First-principles data

compound & symmetry & theory & result \\
\hline
NaMoSi₂O₆ & C2/c & r2SCAN+U & average Na Bader charge 0.88 e; average Mo Bader charge 2.05 e; average Si Bader charge 3.31 e; average O Bader charge -1.59 e \\
Cu3Mn4O12 & Immm & r2SCAN+U & average Cu Bader charge 1.31 e; average Mn Bader charge 2.05 e; average O Bader charge -1.01 e \\
Ni₅CrO₄(BO₃)₂ & Pmc2₁ & r2SCAN+U & average Ni Bader charge 1.38 e; average Cr Bader charge 1.87 e; average B Bader charge 2.41 e; average O Bader charge -1.36 e \\
Hf₂CuGa₃ & Cm & r2SCAN meta-GGA & average Hf Bader charge 1.40 e; average Cu Bader charge -0.71 e; average Ga Bader charge -0.70 e \\